Calculated properties

Q: What does optB88-vdW//rev-vdW-DF2 give for the reaction ScCp3* → ScCp2* + (Cp)* on Al/Sc-terminated Al3Sc(111) (remark: this method puts whole depositions too far uphill)?
A: The reaction energy (each species adsorbed separately) is -0.79 eV.

Q: What does r2SCAN ΔSCF give for a random atom in amorphous InGaZnO4 of low density (5.53 g/cm³) (defect-free) (remark: not checked against measurements; a learned potential made the glass)?
A: The core-level Zn 2p binding-energy shift (relative to its element's mean in the defect-free film, mean over the 13 sites where it's bonded to 4 O) is 0.01 eV and the core-level Zn 2p binding-energy shift (relative to its element's mean in the defect-free film, mean over the 3 sites where it's bonded to 5 O) is -0.02 eV.

Q: What does HSE06 ΔSCF on r2SCAN geometries give for an O atom (neighbours In at 2.01 Å (which has 4 O), In at 2.07 Å (6 O), In at 2.14 Å (5 O)) in amorphous indium-zinc oxide (2:1 In:Zn) (defect-free, quenched sample 2) (remark: not checked against measurements; a learned potential made the glass)?
A: The core-level O 1s binding-energy shift (relative to its element's mean in the defect-free film) is 0.00 eV.

Q: What does r2SCAN+rVV10 give for the reaction NiI* + Cl* → Ni vacancy + NiClI(g) at a top Ni atom (originally bonded to 5 Cl) on NiCl₂(101̄4) surface (1.44 nm² cell) (remark: not checked against measurements)?
A: The desorption energy of the etch product is 3.34 eV.